{"formula": "Cs4NaBr3", "sg": "Im-3m", "xc": "r2SCAN+rVV10", "enthalpy of formation [eV per atom]": -1.41}
{"formula": "HgPt2O4", "sg": "I4_1/a", "case": "no spin", "xc": "r2SCAN+D4", "enthalpy of formation [eV per atom]": -0.54}
{"formula": "CuMnO3", "sg": "P-1", "xc": "DFT-PBE", "enthalpy of formation [eV per atom]": -1.21}
{"formula": "VFeCo3B5", "sg": "P2_1/m", "xc": "DFT-r2SCAN", "enthalpy of formation [eV per atom]": -0.36}
{"formula": "ZnMn2MoO6", "sg": "R3", "xc": "r2SCAN+U", "enthalpy of formation [eV per atom]": -1.94}
{"formula": "Lu2PtAl3", "sg": "P6_3/mmc", "xc": "DFT-r2SCAN", "enthalpy of formation [eV per atom]": -0.87}
{"formula": "Li2PbS3", "sg": "Cmc2_1", "xc": "r2SCAN+rVV10", "enthalpy of formation [eV per atom]": -0.84}
{"formula": "AuCu3-type GdSn3", "xc": "DFT-PBE", "enthalpy of formation [eV per atom]": -0.48, "measured": "formation enthalpy = -49.65 kcal/mol, or -0.5383 eV/atom (AuCu3 type)"}
{"formula": "CoTa4Te4", "sg": "P4/m", "xc": "r2SCAN+rVV10", "enthalpy of formation [eV per atom]": -0.39}
{"formula": "Rb6(As2O7)(ClO4)2", "sg": "R-3m", "xc": "r2SCAN+rVV10", "enthalpy of formation [eV per atom]": -1.26}
{"formula": "Cu2MnTe2", "sg": "P-3m1", "xc": "r2SCAN+rVV10", "enthalpy of formation [eV per atom]": -0.23}
{"formula": "Li4AgO3", "sg": "P-4m2", "xc": "DFT-r2SCAN", "enthalpy of formation [eV per atom]": -1.51}
{"formula": "SrCa2TeO6", "sg": "Pc", "xc": "DFT-r2SCAN", "enthalpy of formation [eV per atom]": -2.61}
{"formula": "NaCo2F6", "sg": "C2", "xc": "r2SCAN+U", "enthalpy of formation [eV per atom]": -2.43}
{"formula": "AgPdF6", "sg": "P-1", "xc": "DFT-r2SCAN", "enthalpy of formation [eV per atom]": -1.41}
{"formula": "LiSc2Si2", "sg": "P4/mbm", "xc": "DFT-PBE", "enthalpy of formation [eV per atom]": -0.63}
{"formula": "PaCo2Be2", "sg": "I4/mmm", "xc": "DFT-PBE", "enthalpy of formation [eV per atom]": -0.29}
{"formula": "Pb6Sn3S10", "sg": "I-4m2", "xc": "DFT-r2SCAN", "enthalpy of formation [eV per atom]": -0.54}
{"formula": "Ca6OsGa2", "sg": "Immm", "xc": "DFT-r2SCAN", "enthalpy of formation [eV per atom]": -0.14}
{"formula": "TlScMo2O8", "sg": "P-3m1", "xc": "r2SCANh", "enthalpy of formation [eV per atom]": -2.38}
{"formula": "SnSO4 (stannous sulfate)", "sg": "C222_1", "xc": "DFT-PBE", "enthalpy of formation [eV per atom]": -1.33, "measured": "SnSO4 (Pnma): formation enthalpy = -887 kJ/mol"}
{"formula": "CdPd2Te3", "sg": "P-3m1", "xc": "r2SCAN+rVV10", "enthalpy of formation [eV per atom]": -0.38}
{"formula": "Cs4KBr5", "sg": "Amm2", "xc": "r2SCAN+rVV10", "enthalpy of formation [eV per atom]": -2.02}
{"formula": "Tl4CuO2I2", "sg": "Ibam", "xc": "r2SCAN+rVV10", "enthalpy of formation [eV per atom]": -0.67}
{"formula": "YNi4Tl", "sg": "F-43m", "xc": "DFT-r2SCAN", "enthalpy of formation [eV per atom]": -0.24}
{"formula": "Li2FeO3", "sg": "C2/c", "xc": "r2SCAN+U", "enthalpy of formation [eV per atom]": -1.86}
{"formula": "CuMnO2(OH)2", "sg": "Pm", "xc": "r2SCAN+rVV10", "enthalpy of formation [eV per atom]": -1.39}
{"formula": "ZrNiGa", "sg": "P-62m", "xc": "DFT-PBE", "enthalpy of formation [eV per atom]": -0.66}
{"formula": "12R-Cs2NaFeF6", "xc": "DFT-r2SCAN", "enthalpy of formation [eV per atom]": -2.94}
{"formula": "Pb(BF4)F", "sg": "P-421m", "xc": "DFT-r2SCAN", "enthalpy of formation [eV per atom]": -2.81}
{"formula": "MgAg3Al2", "sg": "Immm", "xc": "DFT-r2SCAN", "enthalpy of formation [eV per atom]": -0.09}
{"formula": "KCaNi4As4", "sg": "P4/mmm", "xc": "r2SCAN+rVV10", "enthalpy of formation [eV per atom]": -0.57}